Simulation summary

DFT-r2SCAN gives Li₂SiSrTe₄ (I-42m) a unit-cell edge length a of 7.486 Å, a cell parameter along the c axis of 8.635 Å, a D_calc of 4.392 g/cm³ and a nearest-neighbor distance averaged over all atoms of 2.714 Å.